{"compound": "dissociation of adsorbed CH3OH into adsorbed CH3O and H on the Ir(211) surface precovered with 1.6 MeCp ligands per nm²", "system": "1.82 nm² cell", "method": "rev-vdW-DF2", "O-H bond length in the transition state (breaking bond) [angstrom]": 1.36, "ν‡ (magnitude of the imaginary frequency, fixed slab) [cm^-1]": 1124, "net adsorbate charge at the transition state from Bader analysis [e]": -0.20, "ZPE correction to the forward barrier [eV]": -0.20}
{"compound": "amorphous In-Ga mixed oxide with a molar In-to-Ga ratio of 1:2", "system": "O atom (bonded to 1 In and 2 Ga; 2.93 Å from the defect) at an O vacancy with one H 3.4 Å away (charge +1; as H on metal; the missing O was bonded to 1 In and 3 Ga; the metals nearest to the vacant site are Ga at 1.8 Å, Ga at 2.0 Å, Ga at 2.2 Å, In at 2.7 Å and Ga at 3.3 Å)", "method": "LAK on r2SCAN geometries", "remark": "such values missed their lab check; a learned potential made the glass", "¹⁷O QCC (C_Q) [MHz]": 4.10}
{"compound": "bimolecular gas-phase exchange MoF5 + AlI3 → MoF4I + AlFI2", "method": "ωB97M-V//ωB97X-D3(BJ)", "remark": "not checked against measurements", "enthalpy of reaction at 298 K [kJ/mol]": -37.1, "Gibbs free energy of reaction at 100 °C and 1 bar [kJ/mol]": -39.6, "Gibbs free energy of reaction at 200 °C and 1 bar [kJ/mol]": -40.9, "Gibbs free energy of reaction at 300 °C and 1 bar [kJ/mol]": -42.4, "Gibbs free energy of reaction at 400 °C and 1 bar [kJ/mol]": -44.0}
{"compound": "amorphous In-Zn mixed oxide with a molar In-to-Zn ratio of 1:3", "system": "O atom (bonded to 2 In and 1 Zn at 1.93 to 2.12 Å), defect-free, quenched sample 5", "method": "LAK on r2SCAN geometries", "remark": "such values missed their lab check; a learned potential made the glass", "¹⁷O QCC (C_Q) [MHz]": 4.31}
{"compound": "the reaction Ru(acac)3* → Ru(CH3C(O)CHC(CH2)O)(acac)2* + H* on Ru(10-15) precovered with 4.1 CH3 per nm²", "system": "1.69 nm² cell, acac: acetylacetonate", "method": "RPBE//rev-vdW-DF2", "remark": "any barrier to entering the layer is left out", "saddle-point energy with respect to the gaseous reactant [eV]": 3.08}
{"compound": "Al4Sb3As", "space_group": "P-43m", "system": "O on Sb's site, an ordered alloy", "method": "DFT-HSE06", "minimum O–Al interatomic distance in charge state +1 [angstrom]": 1.92, "off-center displacement of O (charge state +1) [angstrom]": 0.67, "minimum O–Al interatomic distance in charge state -1 [angstrom]": 1.74, "off-center displacement of O (charge state -1) [angstrom]": 1.16}
{"compound": "β-Si3N4(0001) with 6.0 NH2 and 6.0 NH per nm²", "system": "band of the bend of CH bonded to two C and Hf (mixed with the C-C stretch of CH bonded to two C and Hf; the highest in wavenumber of 5 such; 2 modes per cell) at the reacting site after the step N-H* + HfCp(NMe2)3 → N-Hf(C5H5)(NMe2)2* + HNMe2, 1.5 nm² cell", "method": "r2SCAN+rVV10", "remark": "the product may have lower forms", "relative contribution of the named vibration to the band [%]": 55}
{"compound": "bare Au(111)", "system": "ordered monolayer of the amine C6H7N (R-NH2 → RNH2*, R = phenyl), 3.92 molecules per nm², 2 per cell", "method": "optB88-vdW on rev-vdW-DF2 geometries", "remark": "not checked against measurements; noisy by about 0.05 eV; without the herringbone reconstruction", "WF of the uncoated surface [eV]": 5.50}
{"compound": "P at the coherent Ir(111)/Ru(0001) interface", "system": "substituting for Ir 3.3 Å from the interface plane, one solute atom per 0.77 nm², matched at 1:1 surface cells, rotated by 0°, Ru strained by 0.5% and 0.5%", "method": "DFT-r2SCAN", "remark": "not checked against measurements; an idealized interface, with no sites tried inside the Ru", "segregation energy ΔE_seg from a bulk Ir substitutional site (negative if bound) [eV]": -0.06}
{"compound": "zincite (zinc oxide)", "system": "Os substitutional on Zn, charge +1, spin 3/2, about Cs symmetry, nucleus: O with 3 Zn at 1.95 to 2.07 Å and 1 Os at 1.96 Å, 1.96 Å from the atom with the most spin, mean of 2 alike", "method": "DFT-HSE06", "remark": "the ground state is unsure", "isotropic hyperfine interaction with the oxygen-17 nucleus [MHz]": -10.5, "axial component of the ¹⁷O hyperfine tensor, (A∥ − A_iso)/2 [MHz]": 3.86, "spin-up minus spin-down electron count in the atom's Voronoi cell [electrons]": 0.189, "atomic s spin population ρs (PAW sphere) [electrons]": 0.004, "p-orbital spin population in the atom's PAW sphere [electrons]": 0.113}
{"compound": "C2H2* → CHC* + H* on Si-terminated HfSi(210) (b < c < a)", "method": "RPBE//rev-vdW-DF2", "remark": "not checked against measurements", "reaction energy with each species adsorbed separately [eV]": 0.58}
{"compound": "interstitial H near the interface of SiO2 on Si0.5Ge0.5(001) strained to Si", "system": "4.0 Å into the Si0.5Ge0.5 from interface 2, bonded to 2 Si at charge +1, bonded to 1 Si at charge -1", "method": "DFT-HSE06", "remark": "one site in one model; its depth differs with its charge; this method missed its lab check", "effective electron correlation energy, U_eff, of the defect in charge state 0 [eV]": -0.48}
{"compound": "gaseous CoCp(CNMe)", "system": "name: (cyclopentadienyl)(methyl isocyanide)cobalt", "method": "binary-encounter-Bethe (BEB) theory on Hartree-Fock orbitals with an ωB97M-V threshold", "remark": "not checked against measurements", "Maxwellian electron-impact ionization rate coefficient at Te = 2 eV [m³/s]": 1.4e-15}
{"compound": "clean TiN(100)", "system": "surface Ti atom (bonded to 5 N, and to Cl of the adsorbate; 0.1 Å below the adsorbate-free surface's top heavy atom) beside the adsorbed product of the step AlMe2Cl → AlMeCl* + Me*, coverage 0.86 per nm²", "method": "r2SCAN+rVV10", "remark": "the program warned about the relaxation's electronic state; the product may have lower forms", "d_min(Ti–N) [angstrom]": 2.05, "maximum Ti–N bond length [angstrom]": 2.20, "substrate–adsorbate bond distance d(Ti–Cl) [angstrom]": 2.66}
{"compound": "monolayer AlSe (GaSe type) on monolayer ZrS2, antiparallel-stacked, AbC BaaB", "system": "sites lettered from the bottom, anions in capitals, strained to a common lattice", "method": "DFT (LDA)", "remark": "not checked against measurements", "energy relative to AbC AccA stacking [meV per unit cell]": 21.85, "interlayer distance between facing atomic planes [angstrom]": 3.051, "ΔV (top vacuum − bottom vacuum) [mV]": 47.8, "interlayer shear mode frequency in the rigid-layer approximation [cm^-1]": 11.7, "rigid-layer breathing mode frequency [cm^-1]": 33.7}
{"compound": "single-silanol-terminated (101) surface of α-cristobalite SiO2 with a hydroxyl density of 4.9 nm⁻²", "system": "etch step (*O)ZrF3 + HF(g) → *OH + ZrF4(g) (HF breaking the last Zr-O back bond; once the site has reacted with 2 HF; Zr in place of the reacting Si atom; the site also has a dative bond to *OH), 1.63 nm² cell", "method": "transition-state theory on HSE06-D3(BJ)//r2SCAN+rVV10", "remark": "r2SCAN+rVV10 missed its lab check on barriers; the products lie above the transition state; the saddle may be that of another motion", "log10(r/s⁻¹) for barrier crossing per vacant site from the gas at 1 Torr and 25 °C": -2.4, "log10(r/s⁻¹) for barrier crossing per vacant site from the gas at 1 Torr and 250 °C": -0.6, "log10(r/s⁻¹) for barrier crossing per vacant site from the gas at 1 Torr and 600 °C": 0.5, "common logarithm of the rate coefficient in s⁻¹ for crossing the barrier from the adsorbed state at 25 °C": -1.0, "common logarithm of the rate coefficient in s⁻¹ for crossing the barrier from the adsorbed state at 250 °C": 4.4, "common logarithm of the rate coefficient in s⁻¹ for crossing the barrier from the adsorbed state at 600 °C": 7.3}
{"compound": "AlN(10-10), with one NH2 on each top Al and one H on each top N", "system": "surface N atom (bonded to 3 H and Al; donating an H bond to N, donating an H bond to O; 0.1 Å above the adsorbate-free surface's top heavy atom) beside reacted acetylacetone (enol) (split into C5H7O2 (with no bond to the surface) and H (on N)), coverage 1.08 per nm²", "method": "r2SCAN on r2SCAN+rVV10 geometries", "remark": "other products may be lower", "Bader charge on N in the ground state [e]": -1.51, "N Bader charge (core-hole state, incl. hole charge) [e]": -1.45}
{"compound": "bilayer of GaSe-type GaInS2 (S-In-Ga-S from the bottom) on SnSe2 sliding from AbC AbbA to AbC BccB stacking", "system": "sites lettered from the bottom, anions in capitals, strained to a common lattice", "method": "rev-vdW-DF2", "remark": "not checked against measurements", "unit-cell parameter [angstrom]": 3.783, "change in electrostatic potential difference across the slab (vacuum above minus vacuum below) [mV]": 5.2, "switchable out-of-plane polarization P_2D (half the absolute change in dipole per area) [pC/m]": 0.023}
{"compound": "insertion reaction SiF4 + SiF2 → SiF3SiF3 in the gas phase", "method": "transition-state theory with Eckart tunneling on ωB97M-V//ωB97X-D3(BJ)", "remark": "this method missed its lab check on rates; may be far slower at low pressure", "common logarithm of the high-pressure limiting rate coefficient in cm³ molecule⁻¹ s⁻¹ at 100 °C": -25.9, "common logarithm of the high-pressure limiting rate coefficient in cm³ molecule⁻¹ s⁻¹ at 200 °C": -23.3, "common logarithm of the high-pressure limiting rate coefficient in cm³ molecule⁻¹ s⁻¹ at 300 °C": -21.6, "common logarithm of the high-pressure limiting rate coefficient in cm³ molecule⁻¹ s⁻¹ at 400 °C": -20.4}
{"compound": "AB-type thermal ALD process for TiSi2 on Si/Ti-terminated C54-TiSi2(131) (axes a < b < c) (A = Ti(N(CH3)2)4, B = SiH2I2)", "system": "doses: 10 Pa for 2 s then 100 Pa for 10 s, with 5 s purges", "method": "a mean-field microkinetic model on rev-vdW-DF2 (worse than guessing on published processes)", "remark": "this model missed its lab check; the model has no sink for the precursor's carbon, so any that stays limits growth; saturation is unsure, as dense layers rebuild the surface; no growth of TiSi2, with solid C favoured; that may be false, as this functional puts deposition too far uphill; not yet steady", "net Si growth per cycle at 300 °C [atoms/nm²]": 0.0095, "net Ti growth per cycle at 300 °C [atoms/nm²]": 0.00}
{"compound": "amorphous Ga-Zn mixed oxide with a molar Ga-to-Zn ratio of 1:2", "system": "Ga atom (neighbours O at 1.82, 1.82 and 1.88 Å; H at 1.58 Å; nearest metal Zn at 3.07 Å; 1.58 Å from the defect) at an O vacancy holding one H (charge 0; as H on metal; the missing O was bonded to 2 Ga and 1 Zn; nearest metals Ga at 1.7 Å, Ga at 2.0 Å, Zn at 2.1 Å, Zn at 2.5 Å and Zn at 3.4 Å)", "method": "HSE06 on r2SCAN geometries", "remark": "a learned potential made the glass; this form is never the stable one in HSE06", "s contribution to the local spin moment in the PAW sphere [electrons]": 0.015, "p-orbital spin population in the atom's PAW sphere [electrons]": 0.022, "local d spin magnetization in the PAW sphere [electrons]": 0.004}
{"compound": "zinc-blende boron arsenide", "system": "Fe interstitial, charge +1, 3 unpaired electrons", "method": "r2SCAN + T-matrix", "remark": "not checked against measurements; leaves out scattering by the defect's spin or reorientation; rough, as its electronic state depends on the k-points", "lowest-lying phonon scattering resonance frequency, phase-shift derived, sharp or broad [THz]": 4.2}
{"compound": "the reaction SiH2I2* → SiHI2* + H* on Ni/Si-terminated NiSi(111) precovered with 1.9 acac per nm²", "system": "1.54 nm² cell, acac: acetylacetonate", "method": "RPBE//rev-vdW-DF2", "remark": "a lower path may have been missed; the saddle is mainly another motion than the bond's breaking", "reverse barrier referenced to the products adsorbed separately [eV]": 1.20, "saddle-point energy with respect to the gaseous reactant [eV]": 0.74}
{"compound": "Sn substitution for Al at the (112)[1-10] symmetric tilt GB in CuAl2 (θ phase)", "system": "substituting for Al 1.3 Å from the boundary plane, one solute atom per 0.83 nm²", "method": "DFT-r2SCAN", "remark": "not checked against measurements", "segregation energy E_seg (zero: solute substituting in bulk CuAl2, negative: bound) [eV]": -0.14}
{"compound": "one adsorbed Al atom at a B-type step (triangular microfacet) of Al(111) with an alternating Al–Mn step edge", "method": "transition-state theory on RPBE with PBEsol's prefactor", "remark": "the same calculation in r2SCAN+rVV10 missed its lab check on barriers; the added element's arrangement is assumed; only a scale, as the barrier is under 3 kT", "kex,down per path (T = 25 °C) [s⁻¹]": 1e+11, "kex,down per path (T = 100 °C) [s⁻¹]": 1.6e+11, "kex,down per path (T = 250 °C) [s⁻¹]": 2.6e+11, "kex,down per path (T = 400 °C) [s⁻¹]": 3.5e+11}
{"compound": "amorphous In-Ga mixed oxide with a molar In-to-Ga ratio of 2:1", "system": "In atom (bonded to 6 O; 3.18 Å from the defect) at interstitial H (charge +1; as a hydroxyl; nearest metals In at 2.3 Å, Ga at 2.4 Å, Ga at 2.7 Å, In at 3.0 Å and In at 3.2 Å)", "method": "DFT-r2SCAN", "remark": "such values missed their lab check, which had only other elements; a learned potential made the glass", "C_Q (e²qQ/h) of ¹¹⁵In [MHz]": 213, "quadrupolar asymmetry parameter ηQ": 0.75}
{"compound": "surface reaction Si2H6* + F* ⟶ SiH3SiH2* + HF* on the Si/Ti-terminated Ti5Si3(0001) slab", "method": "optB88-vdW//rev-vdW-DF2", "remark": "not checked against measurements; the program warned about an electronic state", "reaction energy with each species adsorbed separately [eV]": 2.06}
{"compound": "hydroxylated bixbyite Y2O3(111) substrate with 3.1 × 10¹⁴ bridging OH groups/cm²", "system": "C atom (in C2H5O; bonded to 3 H and C) of reacted EtOH (split into C2H5O (on Y) and H (on O)), coverage 0.52 per nm²", "method": "PBEsol ΔSCF on r2SCAN+rVV10 geometries", "remark": "its lab check passed, but had no case like this; other products may be lower", "C 1s core-level binding energy (CLBE, from the surface's pre-adsorption vacuum level, aligned to one measured peak) [eV]": 289.03}
{"compound": "P at the Rh(111)/α-quartz SiO2(0001) coincidence interface with O-terminated SiO2", "system": "one solute atom per 0.81 nm², matched at 13:4 surface cells, rotated by 13.9°, SiO2 strained by -1.5% and -1.5%", "method": "DFT-r2SCAN", "remark": "not checked against measurements; an idealized interface, with no sites tried inside the SiO2; a lower, rearranged form isn't counted; may depend strongly on the coverage", "impurity segregation energy from substitutional solution in bulk rhodium, energetically most favourable site (negative if bound) [eV]": -1.74}
{"compound": "amorphous Ga-Zn mixed oxide with a molar Ga-to-Zn ratio of 1:1", "system": "O atom (neighbours Ga at 1.89 Å (which has 4 O), Ga at 1.90 Å (4 O), Zn at 2.14 Å (4 O), Zn at 2.28 Å (5 O)), defect-free, quenched sample 4, 1 eV broadening, energy scale calibrated to ZnO's measured peak", "method": "r2SCAN with half a core hole", "remark": "not checked against measurements; a learned potential made the glass", "X-ray absorption cross-section σ at O K-edge peak 1 of 2 [Mb]": 1.51, "σ_abs at O K-edge peak 2 of 2 [Mb]": 1.30}
{"compound": "WC (tungsten carbide)", "space_group": "P-6m2", "system": "WC-type structure, in shear on (10-11) along [-12-10], other stresses relaxed", "method": "DFT-PBEsol", "true shear stress τ at γ = 21% [GPa]": 38.7, "true shear stress τ at γ = 22.8% [GPa]": 37.8, "true shear stress τ at γ = 24.5% [GPa]": 35.8}
{"compound": "zinc-blende indium arsenide", "system": "Mo substitutional on In, charge +1, 2 unpaired electrons, no free-carrier scattering", "method": "HSE06 (partly with r2SCAN force constants) + T-matrix and Boltzmann transport", "remark": "the same calculation in r2SCAN missed its lab check on dopants that give free carriers; the defect's scattering is probably a little low; leaves out scattering by the defect's spin or reorientation", "threshold defect concentration (10% decrease in lattice thermal conductivity κ_lat, 300 K) [cm⁻³]": 3e+19, "threshold defect concentration (50% decrease in lattice thermal conductivity κ_lat, 300 K) [cm⁻³]": 4.9e+20}